Simulation summary

Formula & Space group & Functional & Remark & Result \\
\hline
CaNi$_{2}$Ge$_{2}$ & I4/mmm & DFT (r2SCAN) & not checked against measurements & Ca s contribution to the projected density of states at the Fermi level 1 %; PDOS_Ca-p(E$_{F}$)/ΣPDOS(E$_{F}$) 1 %; Ca d contribution to the projected density of states at the Fermi level 5 %; Ni s contribution to the projected density of states at the Fermi level 3 %; PDOS_Ni-p(E$_{F}$)/ΣPDOS(E$_{F}$) 3 %; Ni d contribution to the projected density of states at the Fermi level 50 % \\
CaF2-type cobalt disilicide & - & DFT (r2SCAN) & not checked against measurements & Co s contribution to the projected density of states at the Fermi level 1 %; PDOS_Co-p(E$_{F}$)/ΣPDOS(E$_{F}$) 7 %; Co d contribution to the projected density of states at the Fermi level 44 %; Si s contribution to the projected density of states at the Fermi level 4 %; PDOS_Si-p(E$_{F}$)/ΣPDOS(E$_{F}$) 43 %; Si d contribution to the projected density of states at the Fermi level 2 % \\